Computed values

We ran DFT (PBEsol) on tetragonal SnS2 (I-42d, tetragonal) and found that its volume is 27.5 Å³/atom.

When rhombohedral ordered Cd0.5Zn0.5S (R3m, rhombohedral) is calculated with PET-OMat-S (machine-learned potential), the volume is 23.1 Å³/atom.

We ran r2SCAN meta-GGA on tetragonal Sc2Ru (P4/mmm, tetragonal) (remark: doubtful) and found that its volume is 19.6 Å³/atom.

When rhombohedral TiPt4 (R-3m, rhombohedral) is calculated with SevenNet-0 (machine-learned potential), the volume is 15.5 Å³/atom.

When trigonal NaCuMnTeSe (P3m1, trigonal) (1 + 1 superlattice) is calculated with r2SCAN meta-GGA, the volume is 23.1 Å³/atom.

When MoFeIr2 (P4/mmm) is calculated with HSE06 hybrid DFT, the volume is 13.3 Å³/atom.

When trigonal KNaCu2Te2 (P-3m1, trigonal) is calculated with LC-ωPBE, the volume is 25.7 Å³/atom.

We ran DFT (PBEsol) on tetragonal Am2O2BrCl (P4mm, tetragonal) (1 + 1 superlattice) and found that its volume is 18.2 Å³/atom.